DFT results

Formula, System, Theory, Remark, "O 1s binding energy (referenced to the vacuum level of the adsorbate-free surface, calibrated to one measured line) [eV]", ΔBE(O 1s) vs. the substrate peak [eV]
α-cristobalite SiO2(101) with 4.9 Q³ silanols/nm², "O atom (in C4H9AlO; bonded to C and Al; accepting an H bond from O) of the adsorbed product of the step O-AlMe(OiPr)* + H → O-AlMe(OCMe2)* + H2 (earlier: AlMe2(OiPr) monomer binds at O-H and loses Me as CH4), θ = 0.61 nm⁻²", PBEsol ΔSCF on r2SCAN+rVV10 geometries, "its lab check passed, but had no case like this; the product may have lower forms", 537.19, -0.75